Computed values

formula & space group & method & result \\
\hline
PuGa3 & P63/mmc & r2SCAN meta-GGA & electrons per atom (filled shells, Pu 6d) 2.7; band centre from the Fermi level (filled shells, Pu 6d) -2.86 eV; electrons per atom (filled shells, Pu 5f) 5.4; band centre from the Fermi level (filled shells, Pu 5f) -0.85 eV; electrons per atom (filled shells, Ga 4s) 1.0; band centre from the Fermi level (filled shells, Ga 4s) -5.89 eV \\
orthorhombic CrFe$_3$ & Immm, No. 71 & r2SCAN meta-GGA & electrons per atom (filled shells, Cr 3d) 5.1; band centre from the Fermi level (filled shells, Cr 3d) -2.93 eV; electrons per atom (filled shells, Fe 3d) 6.7; band centre from the Fermi level (filled shells, Fe 3d) -2.96 eV \\
rhombohedral Yb$_3$Ag$_2$Al$_7$ & R$\bar{3}$m, No. 166 & r2SCAN meta-GGA & electrons per atom (filled shells, Al 3p) 2.2; band centre from the Fermi level (filled shells, Al 3p) -3.23 eV \\
monoclinic Bi$_4$I & C2/m, No. 12 & r2SCAN+rVV10 & electrons per atom (filled shells, Bi 6s) 1.9; band centre from the Fermi level (filled shells, Bi 6s) -10.42 eV; electrons per atom (filled shells, Bi 6p) 3.0; band centre from the Fermi level (filled shells, Bi 6p) -2.22 eV; electrons per atom (filled shells, I 5p) 5.3; band centre from the Fermi level (filled shells, I 5p) -2.52 eV \\